First-principles data

Task: estimate the PBE0-D3(BJ)/SMD//B3LYP-D4 result for the oxidation of the Ge–Si bond in the SiGe cluster model Ge(SiH₃)F₂-SiH₃ by HO₂⁻ in water (stepwise oxidation mechanism, 3 additional explicit waters, etchant concentration 1 mol/L) (remark: this method missed its lab check; no saddle was found, so a constrained structure stands in for it).
Answer: ΔG_TS1 relative to the sum of the isolated reactants (Ge–O bond making, T = 25 °C) 27.7 kJ/mol

Task: estimate the PBEsol result for the band of the skeletal bend at C bonded to three C and Hf (mixed with the skeletal bend at CH bonded to two C and Hf; the lower in wavenumber of 2 such; 4 modes per cell) at the reacting site after the step N-H* + Hf(MeCp)2Me(OMe) → N-Hf(MeCp)2(OMe)* + CH4 on β-Si₃N₄(0001) with 6.0 NH₂/nm² and 6.0 NH/nm² (cell area 1.5 nm²) (remark: not checked against measurements; the product may have lower forms; less sure, as it couples to atoms that were held).
Answer: IR intensity per cell with the field normal to the surface 2.6 km/mol

Q: What does RPBE//rev-vdW-DF2 give for the elementary step cyclo[CH(SiH)CHCHCHCH]_ads → cyclo[CH(Si)CHCHCHCH]_ads + H_ads at the Si-terminated Mo₃Si(110) surface (remark: the top lies below the separated reactants or products)?
A: The activation energy from the adsorbed reactant is 0.22 eV.

Task: estimate the dielectric-dependent r2SCAN hybrid on r2SCAN geometries result for interstitial Ti at the Frank partial of interstitial type in Si (Fd-3m) (Burgers vector 1/3⟨111⟩, line along ⟨110⟩, fault plane (111), core structure: 5/7 ring, with every atom fourfold, one defect per 15.4 Å of line) (remark: the same calculation in r2SCAN missed its lab check).
Answer: dislocation binding energy of the defect with charge +1, positive if attractive 0.57 eV